First-principles data

We ran rev-vdW-DF2 on Langmuir–Hinshelwood reaction of Rh(acac)* with H* to Rh* + Hacac* on the Rh(100) facet (Hacac: acetylacetone (enol), acac: acetylacetonate) and found that its transition-state Rh–O bond length for the bond being broken is 2.61 Å, its O-H separation at the saddle point for the nascent bond is 1.39 Å, its imaginary frequency of the transition state (magnitude, rigid slab) is 997 cm-1, its q$_{ads}$(TS), net Bader charge is -0.45 e and its zero-point energy contribution to the forward activation barrier is -0.03 eV.